Calculated properties

## bare W(110), reaction ethanedithiol → C2H5S2* + H* (ethanedithiol = 1,2-ethanedithiol), 1.13 nm² cell, gas at 10 Pa
transition-state theory on rev-vdW-DF2//r2SCAN+rVV10 results
remark: this method missed its lab check on sticking probabilities; an upper limit; no saddle was found
log10 of the reactive sticking probability at 250 °C: 0.0

## vapor-phase ligand metathesis of WCl5 with SiH2Cl2 giving WHCl4 and SiHCl3
transition-state theory with Eckart tunneling on ωB97M-V//ωB97X-D3(BJ) results
remark: not checked against measurements; strong spin-orbit coupling is left out
log10 P_rxn (per collision, T = 100 °C, high-pressure limit): -13.6
log10 P_rxn (per collision, T = 200 °C, high-pressure limit): -12.0
log10 P_rxn (per collision, T = 300 °C, high-pressure limit): -10.8
log10 P_rxn (per collision, T = 400 °C, high-pressure limit): -10.1

## vapor-phase ligand metathesis of WF6 with AlCl3 giving WClF5 and AlCl2F
transition-state theory with Eckart tunneling on ωB97M-V//ωB97X-D3(BJ) results
remark: not checked against measurements; a lower saddle may exist
log10 P_rxn (per collision, T = 100 °C, high-pressure limit): -10.8
log10 P_rxn (per collision, T = 200 °C, high-pressure limit): -9.7
log10 P_rxn (per collision, T = 300 °C, high-pressure limit): -8.9
log10 P_rxn (per collision, T = 400 °C, high-pressure limit): -8.4

## bare TiN(100), reaction [C2H5O]* + MoCl5 → Cl* + [C2H5O]MoCl4 at a full inhibitor layer of ethanol (bound by EtOH → C2H5O* + ½ H2; 6.7 per nm²), 1.78 nm² cell, gas at 10 Pa
transition-state theory on r2SCAN+rVV10 results
remark: not checked against measurements; each molecule is taken to wait as the bound ion; from a constrained structure, not a true saddle; with estimated vibrations
log10 of the reactive sticking probability at 400 °C: -7.7

## gas-phase reaction RuCp2 + Si(NH2)4 → Ru(NHSi(NH2)3)Cp + CpH, second reactant: a molecular model of an amino group; surface modeled: silicon nitride
transition-state theory with Eckart tunneling on ωB97M-V//ωB97X-D3(BJ) results
remark: not checked against measurements; another of the model's groups binds in the highest saddle, which may lie too low
log10 P_rxn (per collision, T = 100 °C, high-pressure limit): -33.0
log10 P_rxn (per collision, T = 200 °C, high-pressure limit): -27.2
log10 P_rxn (per collision, T = 300 °C, high-pressure limit): -23.3
log10 P_rxn (per collision, T = 400 °C, high-pressure limit): -20.6

## clean Si(100)-p(2×2) with buckled dimers, reaction PCl3 → PCl2* + Cl*, 1.18 nm² cell, gas at 10 Pa
transition-state theory on r2SCAN+rVV10 results
remark: this method missed its lab check on sticking probabilities; an upper limit; no saddle was found
log10 of the reactive sticking probability at 250 °C: 0.0

## gas-phase reaction between SiCl(CH3)3 and SiCl2 yielding the insertion product CH3SiCl(CH3)SiCl2CH3
transition-state theory with Eckart tunneling on ωB97M-V//ωB97X-D3(BJ) results
remark: this method missed its lab check on rates; may be far slower at low pressure
log10 P_rxn (per collision, T = 100 °C, high-pressure limit): -22.3
log10 P_rxn (per collision, T = 200 °C, high-pressure limit): -18.9
log10 P_rxn (per collision, T = 300 °C, high-pressure limit): -16.7
log10 P_rxn (per collision, T = 400 °C, high-pressure limit): -15.1

## bare copper(111), reaction Hf(NO3)4 → HfN4O12* (with its ring open), 0.88 nm² cell, gas at 10 Pa
transition-state theory on rev-vdW-DF2//r2SCAN+rVV10 results
remark: this method missed its lab check on sticking probabilities; an upper limit; no saddle was found
log10 of the reactive sticking probability at 250 °C: 0.0

## gas-phase abstraction TiCpCl3 + SiH3 → TiCpCl2 + SiH3Cl
transition-state theory with Eckart tunneling on ωB97M-V//ωB97X-D3(BJ) results
remark: not checked against measurements; overstated, as the saddle lies below the reactants
log10 P_rxn (per collision, T = 100 °C, high-pressure limit): -5.6
log10 P_rxn (per collision, T = 200 °C, high-pressure limit): -5.5
log10 P_rxn (per collision, T = 300 °C, high-pressure limit): -5.4
log10 P_rxn (per collision, T = 400 °C, high-pressure limit): -5.3

## homogeneous gas reaction TiF4 + H → TiF3 + HF (abstraction by H)
transition-state theory with Eckart tunneling on ωB97M-V//ωB97X-D3(BJ) results
remark: not checked against measurements
log10 P_rxn (per collision, T = 100 °C, high-pressure limit): -12.5
log10 P_rxn (per collision, T = 200 °C, high-pressure limit): -10.2
log10 P_rxn (per collision, T = 300 °C, high-pressure limit): -8.7
log10 P_rxn (per collision, T = 400 °C, high-pressure limit): -7.6

## homogeneous gas reaction in which Co(CO)2(NO) oxidatively adds CH3CH2I to afford Co(C2H5)I(CO)2(NO)
transition-state theory with Eckart tunneling on ωB97M-V//ωB97X-D3(BJ) results
remark: this method missed its lab check on rates; spin-contaminated; may be far slower at low pressure; backside and radical paths weren't searched
log10 P_rxn (per collision, T = 100 °C, high-pressure limit): -15.9
log10 P_rxn (per collision, T = 200 °C, high-pressure limit): -13.8
log10 P_rxn (per collision, T = 300 °C, high-pressure limit): -12.4
log10 P_rxn (per collision, T = 400 °C, high-pressure limit): -11.4

## bare ruthenium(0001), reaction TiCl4 → TiCl4* (between the inhibitors) at a full inhibitor layer of bis(dimethylamino)dimethylsilane (bound by SiMe2(NMe2)2 → SiC6H17N2* + ½ H2; 1.9 per nm²), 1.57 nm² cell, gas at 10 Pa
transition-state theory on r2SCAN+rVV10 results
remark: not checked against measurements; from a constrained structure, not a true saddle; the inhibitors move aside, over an unknown barrier; the top may be a constrained point on the way into the layer; with estimated vibrations
log10 of the reactive sticking probability at 250 °C: 0.0

## amorphous HfO2 with 6.7 OH per nm², reaction O-H* + Ru(EtCp)2 → O-Ru(EtCp)* + EtCpH (Ru(EtCp)2 = bis(ethylcyclopentadienyl)ruthenium) at a full inhibitor layer of aniline (bound by aniline + OH* → C6H6N* + H2O; 4.2 per nm²), less one molecule per cell,, 1.19 nm² cell, gas at 10 Pa
transition-state theory on rev-vdW-DF2//r2SCAN+rVV10 results
remark: not checked against measurements; no saddle was found; one patch of a glass that a learned potential made; the products lie above the transition state; with estimated vibrations
log10 of the reactive sticking probability at 250 °C: -16.5

## the gas-phase oxidative addition RhCl(PF3) + H2O → RhH(OH)Cl(PF3)
transition-state theory with Eckart tunneling on ωB97M-V//ωB97X-D3(BJ) results
remark: this method missed its lab check on rates; needs a change of spin, so may be far slower; may be far slower at low pressure
decadic logarithm of the fraction of reactive collisions for the singlet pathway in the infinite-pressure limit at 100 °C: -9.7
decadic logarithm of the fraction of reactive collisions for the singlet pathway in the infinite-pressure limit at 200 °C: -8.6
decadic logarithm of the fraction of reactive collisions for the singlet pathway in the infinite-pressure limit at 300 °C: -7.9
decadic logarithm of the fraction of reactive collisions for the singlet pathway in the infinite-pressure limit at 400 °C: -7.4

## the gas-phase oxidative addition Ni(CO)3 + CH3OH → NiH(CH3O)(CO)3
transition-state theory with Eckart tunneling on ωB97M-V//ωB97X-D3(BJ) results
remark: this method missed its lab check on rates; a far lower saddle may exist; may be far slower at low pressure
log10 P_rxn (per collision, T = 100 °C, high-pressure limit): -28.5
log10 P_rxn (per collision, T = 200 °C, high-pressure limit): -23.4
log10 P_rxn (per collision, T = 300 °C, high-pressure limit): -20.1
log10 P_rxn (per collision, T = 400 °C, high-pressure limit): -17.7

## gas-phase protolysis MoCp(CO)2(NO) + HCl → MoCl(CO)2(NO) + CpH
transition-state theory with Eckart tunneling on ωB97M-V//ωB97X-D3(BJ) results
remark: this method missed its lab check on rates
log10 P_rxn (per collision, T = 100 °C, high-pressure limit): -20.5
log10 P_rxn (per collision, T = 200 °C, high-pressure limit): -17.2
log10 P_rxn (per collision, T = 300 °C, high-pressure limit): -15.0
log10 P_rxn (per collision, T = 400 °C, high-pressure limit): -13.4

## gas-phase ligand exchange Nb((CH3)3CN)(N(CH3)2)3 + BH3 → NbH((CH3)3CN)(N(CH3)2)2 + BH2N(CH3)2
transition-state theory with Eckart tunneling on ωB97M-V//ωB97X-D3(BJ) results
remark: not checked against measurements; in ωB97M-V at 300 °C it's limited by collisions, so only an upper bound; overstated, as the saddle lies below the reactants; a second search found a slower path, over a saddle
log10 P_rxn (per collision, T = 100 °C, high-pressure limit): 0.0
log10 P_rxn (per collision, T = 200 °C, high-pressure limit): 0.0
log10 P_rxn (per collision, T = 300 °C, high-pressure limit): 0.0
log10 P_rxn (per collision, T = 400 °C, high-pressure limit): 0.0

## the gas-phase silylation SiH2Cl2 + Si2Cl6 → SiHCl2SiCl3 + SiHCl3
transition-state theory with Eckart tunneling on ωB97M-V//ωB97X-D3(BJ) results
remark: not checked against measurements
log10 P_rxn (per collision, T = 100 °C, high-pressure limit): -44.2
log10 P_rxn (per collision, T = 200 °C, high-pressure limit): -36.1
log10 P_rxn (per collision, T = 300 °C, high-pressure limit): -30.8
log10 P_rxn (per collision, T = 400 °C, high-pressure limit): -27.1

## gas-phase ligand exchange between MoOCl3 and SiH3N(CH3)2 to form MoO(N(CH3)2)Cl2 and SiH3Cl
transition-state theory with Eckart tunneling on ωB97M-V//ωB97X-D3(BJ) results
remark: not checked against measurements; overstated, as the saddle lies below the reactants
log10 P_rxn (per collision, T = 100 °C, high-pressure limit): -3.1
log10 P_rxn (per collision, T = 200 °C, high-pressure limit): -3.9
log10 P_rxn (per collision, T = 300 °C, high-pressure limit): -4.4
log10 P_rxn (per collision, T = 400 °C, high-pressure limit): -4.7

## gas-phase addition pathway from MoO2Cl2 + SiH4 to MoH(O)(SiH3O)Cl2
transition-state theory with Eckart tunneling on ωB97M-V//ωB97X-D3(BJ) results
remark: not checked against measurements; may be far slower at low pressure
log10 P_rxn (per collision, T = 100 °C, high-pressure limit): -16.7
log10 P_rxn (per collision, T = 200 °C, high-pressure limit): -14.0
log10 P_rxn (per collision, T = 300 °C, high-pressure limit): -12.3
log10 P_rxn (per collision, T = 400 °C, high-pressure limit): -11.1

## gas-phase ligand exchange Ir(acac)(cod) + AlH3 → IrH(cod) + AlH2(acac), acac: acetylacetonate, cod: 1,5-cyclooctadiene
transition-state theory with Eckart tunneling on ωB97M-V//ωB97X-D3(BJ) results
remark: not checked against measurements; in ωB97M-V at 300 °C it's limited by collisions, so only an upper bound; overstated, as the saddle lies below the reactants; the pair may be trapped as a complex
log10 P_rxn (per collision, T = 100 °C, high-pressure limit): 0.0
log10 P_rxn (per collision, T = 200 °C, high-pressure limit): 0.0
log10 P_rxn (per collision, T = 300 °C, high-pressure limit): 0.0
log10 P_rxn (per collision, T = 400 °C, high-pressure limit): 0.0

## the gas-phase reaction WCl5 + HOSiH2OSiH2OH → W(OSiH2OSiH2OH)Cl4 + HCl, path: proton relay through the neighboring OH; second reactant: a molecular model of a pair of neighbouring silanols; surface modeled: silica
transition-state theory with Eckart tunneling on ωB97M-V//ωB97X-D3(BJ) results
remark: not checked against measurements; the direct proton transfer may be lower; overstated, as the saddle lies below the reactants; strong spin-orbit coupling is left out
log10 P_rxn (per collision, T = 100 °C, high-pressure limit): -1.9
log10 P_rxn (per collision, T = 200 °C, high-pressure limit): -3.0
log10 P_rxn (per collision, T = 300 °C, high-pressure limit): -3.8
log10 P_rxn (per collision, T = 400 °C, high-pressure limit): -4.3

## homogeneous gas reaction SiH(CH3)3 + H → Si(CH3)3 + H2 (abstraction by H)
transition-state theory with Eckart tunneling on ωB97M-V//ωB97X-D3(BJ) results
remark: a lower saddle may exist
log10 P_rxn (per collision, T = 100 °C, high-pressure limit): -3.5
log10 P_rxn (per collision, T = 200 °C, high-pressure limit): -3.1
log10 P_rxn (per collision, T = 300 °C, high-pressure limit): -2.9
log10 P_rxn (per collision, T = 400 °C, high-pressure limit): -2.7

## wurtzite ZnO(0001) surface hydroxylated with 5.6 OH/nm² at bridging sites, reaction Hf(NMe2)4 → Hf(NMe2)3* + NMe2* (with further changes of bonds; Hf(NMe2)4 = tetrakis(dimethylamido)hafnium), 1.08 nm² cell, gas at 10 Pa
transition-state theory on rev-vdW-DF2//r2SCAN+rVV10 results
remark: this method missed its lab check on sticking probabilities; crowded by its periodic images; the polar slab has an unscreened field; the saddle may be that of another motion; with estimated vibrations
log10 of the reactive sticking probability at 250 °C: 0.0